DFT results

* gas-phase oxidative addition Ir(hfac)(CO) + CH4 → IrH(hfac)(CH3)(CO), hfac: hexafluoroacetylacetonate: r²SCAN-D4//ωB97X-D3(BJ) (remark: the same calculation in ωB97M-V missed its lab check on activation energies) 298 K enthalpy of the transition structure for elementary step 2 of 2 on the singlet PES relative to infinitely separated reactants -101.3 kJ mol⁻¹